HfO<sub>2</sub> in the tetragonal P42/nmc phase with 3.12% magnesium and 3.12% molybdenum substitution on the cation sublattice, zero pressure, one Hf<sub>30</sub>MgMoO<sub>64</sub> SQS
functional: r²SCAN+rVV10
remark: the cell is held, and may deform if free
effective frequency of the polar phonons: 178 cm⁻¹